Computed values

According to r2SCAN+rVV10, the removal of one surface atom as SiF4(g) on α-quartz SiO2(0001) with a geminal silanol density of 9.7 nm⁻², after 6.3 nm⁻² of surface OH was swapped for F (1.44 nm² cell) (remark: not checked against measurements; an upper bound) has a removal energy (at the easiest site found, with any ligands taken from the surface) of 3.37 eV. According to HISS, regular O site near the interface between amorphous InGa3Zn2O8 and amorphous Al2O3 on top of it (3.1 Å into the amorphous Al2O3 from interface 2, total charge +1, reaction: O-H → H on another O, sought towards the channel's middle) (remark: one path at one site in one model; not checked against measurements) has a forward barrier of 0.30 eV, a reverse barrier of 0.35 eV and a reaction energy (final less initial state) of -0.05 eV. At the rev-vdW-DF2 level, dissociation of adsorbed AlH(CH3)I into Al(CH3)I* and H* on Al-terminated θ-CuAl2(001) (remark: this method missed its lab check) shows an activation barrier from the adsorbed reactant of 0.49 eV and an energy of the transition state relative to the gas-phase reactant of -1.39 eV. At the rev-vdW-DF2 level, AlCl2F on Al/Co-terminated CoAl(110) (remark: some starts fell apart, so it may be short-lived) shows a zero-point energy change on adsorption of 0.01 eV, a net Bader charge on the adsorbate of -0.26 e, a work function change on adsorption (one adsorbate per 0.91 nm²) of 0.74 eV and a highest harmonic wavenumber of the adsorbate of 553 cm-1. At the CCSD(T)//PBE0-D3(BJ) level, the gas-phase reaction ZrF2Cl2 → ZrFCl2 + F (remark: not checked against measurements) shows a bond dissociation enthalpy at 298 K of 633.8 kJ/mol. At the r2SCAN-D4//ωB97X-D3(BJ) level, the gas-phase dissociative ionization e⁻ + CF3CH2CF3 → CF3CHCF3⁺ (rearranged) + H + 2 e⁻ (parent molecule: 1,1,1,3,3,3-hexafluoropropane) shows a thermochemical threshold energy at 0 K of 13.62 eV. According to harmonic transition-state theory on r2SCAN+rVV10//rev-vdW-DF2, the reaction Ir(Cp)* → Ir* + (Cp)* on Al/Ir-terminated IrAl(110) (remark: the same calculation in rev-vdW-DF2 missed its lab check on barriers; DFT didn't follow the whole path) has a log10 of the forward rate constant in s⁻¹ (200 °C) of -5.1, a log10 of the forward rate constant in s⁻¹ (300 °C) of -2.1, a log10 of the forward rate constant in s⁻¹ (400 °C) of 0.0 and a log10 of the backward rate constant in s⁻¹ (300 °C, per site at unit coverages) of 8.8. According to LAK on r2SCAN geometries, an O atom (bonded to 4 In; 3.35 Å from the defect) at interstitial H (charge -1; as H on metal; nearest metals In at 1.7 Å, In at 1.9 Å, In at 2.7 Å, In at 2.8 Å and In at 3.4 Å) in a-InZnO (In:Zn = 1:1) (remark: such values missed their lab check; a learned potential made the glass; usually not the lowest form at this charge; the sign means little, as η is near 1) has a quadrupole coupling C_Q of ¹⁷O of 1.24 MHz. According to r2SCAN+rVV10//rev-vdW-DF2, the reaction HBr* → Br* + H* on Mo(110) precovered with 3.6 Br per nm² (1.12 nm² cell) (remark: the same calculation in rev-vdW-DF2 missed its lab check on clean surfaces' barriers; the saddle is mainly another motion than the bond's breaking; the clean surface's value is doubtful) has an energy of the transition state less that on the clean surface, both relative to the gas of -0.09 eV. According to PBEsol ΔSCF on r2SCAN+rVV10 geometries, a C atom (in C6H14N; bonded to 3 H and C; one of 4 alike) of the adsorbed product of the step SiH3(NiPr2) → SiH3* + NiPr2* on clean Ru(0001) (coverage 0.99 per nm²) (remark: its lab check passed, but had no case like this; the product may have lower forms; a charge-transfer final state, so the main line may lie higher) has a core-level C 1s binding energy (from the Fermi level, calibrated to one measured line) of 284.72 eV. At the transition-state theory on rev-vdW-DF2//r2SCAN+rVV10 level, the reaction [C6H6N]* + MoCl5 → Cl* + [C6H6N]MoCl4 at a full inhibitor layer of aniline (bound by aniline + OH* → C6H6N* + H2O; 4.2 per nm²) on amorphous HfO2 with 6.7 OH/nm² (1.19 nm² cell, gas at 10 Pa) (remark: not checked against measurements; from a constrained structure, not a true saddle; one patch of a glass that a learned potential made; the adsorbed precursor is ionized, so this holds only at about one per cell; the separated products may be too high; with estimated vibrations) shows a log10 of the net rate per site in s⁻¹, ignoring competing reactions (250 °C) of -7.7, a log10 of the net rate per site in s⁻¹, ignoring competing reactions (400 °C) of -6.3 and a log10 of the net rate per site in s⁻¹, ignoring competing reactions (550 °C) of -5.5. At the DFT-r2SCAN level, Rh on Ni's site in amorphous Ni55W45 (mean over sites) (remark: not checked against measurements; a learned potential made the glass; some hops end in hardly any well; sites were chosen for an easy hop of the host's atom) shows a barrier to hop into a neighbouring Ni vacancy of 0.74 eV. According to PBE0-D3(BJ), the gas-phase reaction CH3C(O)NCH2 → CH2CO + CH2NH (remark: not checked against measurements) has a reaction enthalpy at 298 K of 128.0 kJ/mol and a reaction entropy at 298 K and 1 bar of 149 J/(mol K). According to r2SCAN+rVV10, Er-doped tetragonal (P42/nmc) Hf0.5Zr0.5O2 with Er on 6.25% of cation sites and compensating vacancies on 1.56% of O sites (clamped to the polar phase's (001) plane at +2% biaxial strain, in its own lowest orientation, one quasi-random Hf15Zr15Er2O63 cell) (remark: the tetragonal cell is distorted, and is tetragonal only on average) has a mean Born effective charge of Er of 3.85 e, a mean Born effective charge of Hf of 5.06 e, a mean Born effective charge of Zr of 5.16 e and a mean Born effective charge of O of -2.56 e. At the r2SCAN+rVV10 level, a 6-atom Ni cluster on Ag(111) (lowest heaped or upright form) shows a shortest Ni-Ni distance within the cluster of 2.29 Å, a shortest distance to a surface Ag atom of 2.54 Å, a net Bader charge on the cluster of 0.26 e, a net Hirshfeld spin moment on the cluster of 5.7 μB and an adhesion energy against the free cluster frozen in this shape (positive if bound) of 7.44 eV. According to r2SCAN on r2SCAN+rVV10 geometries, a C atom (bonded to 3 H and N; one of 3 alike) of intact adsorbed NMe3 on bare TiN(100) (coverage 0.86 per nm²) has a Bader charge of C (ground state) of 0.27 e.